Computed values

Compound, Space group, Functional, Result, experiment
FePt3Co8, "P2/m, #10", EAM (force field), lowest ω_opt(Γ) (< 0 if imaginary) 56.94 cm⁻¹, -
Ni5Sn2, "P4/mmm, #123", HSE06 hybrid DFT, lowest ω_opt(Γ) (< 0 if imaginary) 101.1 cm⁻¹, -
CsK2Au3Sb2, "R-3m, #166", DFT (PBEsol), lowest ω_opt(Γ) (< 0 if imaginary) 33.84 cm⁻¹; strong-absorption onset (α = 10 μm⁻¹) 1.461 eV; reflectivity at 589 nm 44.25 %; real refractive index (589 nm) 3.819; optical extinction coefficient at a wavelength of 589 nm 2.044; real refractive index (193 nm) 1.271, -
MgTi2TaO6, "R3, #146", CHGNet 0.3.0 (machine-learned potential), lowest ω_opt(Γ) (< 0 if imaginary) -51.26 cm⁻¹, -
Mg2InSbO6, "R3, #146", SevenNet-0+D3(BJ) (machine-learned potential), lowest ω_opt(Γ) (< 0 if imaginary) 157.0 cm⁻¹, -
NbAu6Zn, "P4/mmm, #123", DFT (PBEsol), lowest ω_opt(Γ) (< 0 if imaginary) -40.13 cm⁻¹, -
BaSrPb, "P4/nmm, #129", PET-OMat-S (machine-learned potential), lowest ω_opt(Γ) (< 0 if imaginary) 35.40 cm⁻¹, -
MgIn2SnN4, "I-42m, #121", PET-OMat-S (machine-learned potential), lowest ω_opt(Γ) (< 0 if imaginary) 131.1 cm⁻¹, -
Rh7Zn, "Fm-3m, #225", HSE12s, lowest ω_opt(Γ) (< 0 if imaginary) 120.9 cm⁻¹, -
CoAl2Ge2, "C2/m, #12", MACE-MPA-0 (machine-learned potential), lowest ω_opt(Γ) (< 0 if imaginary) 71.46 cm⁻¹, -
beta-gallium oxide, "C2/m, #12", DFT (PBEsol), "lowest ω_opt(Γ) (< 0 if imaginary) 105.6 cm⁻¹; relative permittivity ε_r (electronic contribution, averaged over directions) 4.119; directionally averaged long-wavelength refractive index 2.030", "electronic permittivity 3.7 (from n squared), refractive index 1.84 (single crystal, at 980 nm, lower of two values)"
YRh2GeP, "I4mm, #107", HSE06 hybrid DFT, lowest ω_opt(Γ) (< 0 if imaginary) 129.1 cm⁻¹, -
CsCl3, "R-3m, #166", PBEsol+D3(BJ), lowest ω_opt(Γ) (< 0 if imaginary) 37.14 cm⁻¹, -
Sb2InSn, "P4/mmm, #123", HSE06 hybrid DFT, lowest ω_opt(Γ) (< 0 if imaginary) 24.71 cm⁻¹, -
Pd8Li, I4/mmm, GFN1-xTB (tight binding), lowest ω_opt(Γ) (< 0 if imaginary) 96.32 cm⁻¹, -
Ni2CuIn, "Fm-3m, #225", HSE06 hybrid DFT, lowest ω_opt(Γ) (< 0 if imaginary) 162.7 cm⁻¹, -